We ran hybrid DFT (HSE06) on NbIO6 (space group P312) and found that its theoretical band gap is 3.0 eV.
We ran DFT (r2SCAN) on tetragonal NdMnSbO (space group P4/nmm) and found that its flatness of the equilibrium shape is 1, its mean surface energy of the equilibrium shape is 0.89 J/m² and its formation energy of a 5 nm particle is -1.766 eV per atom.
When trigonal PtTeS (space group P31c) is calculated with hybrid DFT (HSE06), the theoretical band gap is 0.6 eV.
When the (11-20) surface of RbSb4O6I (space group P6/mmm) is calculated with HSE06, with the vacuum from r2SCAN+rVV10, the ionisation energy by HSE06 at the most stable face is 5.41 eV and the electron affinity by HSE06 is 2.15 eV.